Simulation summary

According to r²SCAN, As on Si's site next to a vacancy of Si in alpha-quartz SiO2 (P3221) (charge -3) (remark: such values missed their lab check; an unsure alignment) has an initial-state ΔBE(O 1s) vs. defect-free crystal (single atom at r = 3.1 Å from defect center) of -2.08 eV, an initial-state ΔBE(O 1s) vs. defect-free crystal (single atom at r = 4.0 Å from defect center) of -2.90 eV, an initial-state O 1s core-level binding-energy shift relative to the perfect crystal (single atom 4.6 Å from the defect center, lower value of the 2 inequivalent sites at that distance) of -5.40 eV, an initial-state ΔEB(O 1s) w.r.t. perfect crystal (one atom at r = 4.6 Å from defect center, higher-valued of 2 site types at this r) of -2.62 eV, an initial-state ΔBE(O 1s) vs. defect-free crystal (single atom at r = 5.0 Å from defect center) of -0.95 eV and an initial-state ΔBE(O 1s) vs. defect-free crystal (single atom at r = 5.2 Å from defect center) of -1.02 eV.

At the r²SCAN level, interstitial O next to interstitial O in monoclinic HfO2 (P21/c) (charge +2) (remark: such values missed their lab check) shows an O 1s BE(defective) − BE(pristine), initial state only, single atom, 2nd highest value of 3 kinds of site at 2.9 Å from the defect centre of 0.65 eV, an initial-state O 1s core-level binding-energy shift relative to the perfect crystal (single atom 2.9 Å from the defect center, highest value among 3 inequivalent sites at that distance) of 3.06 eV, an initial-state ΔBE(O 1s) vs. defect-free crystal (single atom at r = 3.0 Å from defect center) of 0.36 eV, an initial-state ΔBE(O 1s) vs. defect-free crystal (single atom at r = 3.8 Å from defect center) of 0.29 eV, an initial-state ΔBE(O 1s) vs. defect-free crystal (single atom at r = 4.0 Å from defect center) of 0.23 eV and an initial-state ΔBE(O 1s) vs. defect-free crystal (single atom at r = 4.2 Å from defect center) of 0.41 eV.

At the r²SCAN level, Hf on In's site next to interstitial O in bixbyite In2O3 (Ia-3) (charge +1, on the In site with 6 O at 2.13 to 2.23 Å) (remark: such values missed their lab check) shows an initial-state ΔBE(O 1s) vs. defect-free crystal (single atom at r = 1.0 Å from defect center) of 2.14 eV, an initial-state ΔBE(O 1s) vs. defect-free crystal (single atom at r = 1.5 Å from defect center) of 2.64 eV, an initial-state ΔBE(O 1s) vs. defect-free crystal (single atom at r = 2.1 Å from defect center) of 0.36 eV, an initial-state ΔBE(O 1s) vs. defect-free crystal (single atom at r = 2.2 Å from defect center) of 0.40 eV, an initial-state ΔBE(O 1s) vs. defect-free crystal (single atom at r = 2.3 Å from defect center) of 0.39 eV and an initial-state ΔBE(O 1s) vs. defect-free crystal (single atom at r = 2.8 Å from defect center) of 0.41 eV.

According to r²SCAN, Al-site Os in alpha-aluminum oxide (charge -1) (remark: such values missed their lab check) has an oxygen 1s initial-state chemical shift in binding energy, referenced to the perfect lattice and averaged over the 3 atoms in the lower-valued of 2 distinct sets lying 2.1 Å from the centre of the defect of -0.65 eV, an initial-state ΔEB(O 1s) w.r.t. perfect crystal (avg. of 3 atoms at r = 2.1 Å from defect center, higher-valued of 2 site types at this r) of -0.33 eV and an initial-state chemical shift of the O 1s binding energy with respect to the defect-free host, averaged over 3 atoms located 3.3 Å from the center of the defect of -0.37 eV.

According to r²SCAN, Zr-site Sb in m-zirconium dioxide (charge +1) (remark: such values missed their lab check) has an initial-state ΔEB(O 1s) w.r.t. perfect crystal (one atom at r = 3.6 Å from defect center, higher-valued of 2 site types at this r) of 0.21 eV.

At the r²SCAN level, O-site Se in IGZO (InGaZnO4) (P2/m) (Ga and Zn ordered in rows, charge 0, on the O site with 1 Ga at 1.94 Å and 3 In at 2.21 to 2.23 Å) (remark: such values missed their lab check) shows an initial-state ΔBE(O 1s) vs. defect-free crystal (single atom at r = 5.2 Å from defect center) of -0.21 eV and an initial-state chemical shift of the O 1s binding energy with respect to the defect-free host, averaged over 3 atoms located 5.3 Å from the center of the defect of -0.19 eV.

At the r²SCAN level, O-site S adjacent to an O monovacancy in β-gallium(III) oxide (charge +2, on the O site with 4 Ga at 1.87 to 2.07 Å and the O site with 3 Ga at 1.84 to 1.94 Å) (remark: such values missed their lab check) shows an initial-state ΔBE(O 1s) vs. defect-free crystal (single atom at r = 2.4 Å from defect center) of 0.83 eV, an initial-state ΔBE(O 1s) vs. defect-free crystal (single atom at r = 2.7 Å from defect center) of 0.50 eV, an initial-state ΔBE(O 1s) vs. defect-free crystal (single atom at r = 2.8 Å from defect center) of 0.62 eV, an initial-state ΔBE(O 1s) vs. defect-free crystal (single atom at r = 3.1 Å from defect center) of 1.21 eV, an initial-state O 1s core-level shift (CLS, binding-energy scale) from the perfect lattice for one atom in the shell 3.5 Å from the defect center, ranked 3rd of the shell's 3 site classes by decreasing value of 0.39 eV and an O 1s BE(defective) − BE(pristine), initial state only, single atom, 2nd highest value of 3 kinds of site at 3.5 Å from the defect centre of 0.72 eV.

According to r²SCAN, interstitial H next to interstitial H in HfZrO4 (Pc) (polar orthorhombic phase, Hf and Zr in alternate (001) planes, charge -2) (remark: such values missed their lab check) has an initial-state ΔBE(O 1s) vs. defect-free crystal (single atom at r = 3.1 Å from defect center) of -0.21 eV, an initial-state ΔBE(O 1s) vs. defect-free crystal (single atom at r = 3.2 Å from defect center) of -0.41 eV, an initial-state chemical shift of the O 1s binding energy with respect to the defect-free host, averaged over 2 atoms located 3.5 Å from the center of the defect of -0.12 eV, an initial-state ΔBE(O 1s) vs. defect-free crystal (single atom at r = 4.2 Å from defect center) of -0.41 eV, an initial-state ΔBE(O 1s) vs. defect-free crystal (single atom at r = 4.3 Å from defect center) of -0.57 eV and an initial-state ΔBE(O 1s) vs. defect-free crystal (single atom at r = 4.4 Å from defect center) of -0.39 eV.

According to r²SCAN, a H interstitial defect in α-stannous oxide (P4/nmm) (charge +1) (remark: such values missed their lab check) has an initial-state ΔBE(O 1s) vs. defect-free crystal (single atom at r = 4.4 Å from defect center) of 0.26 eV and an initial-state ΔBE(O 1s) vs. defect-free crystal (single atom at r = 5.1 Å from defect center) of 0.37 eV.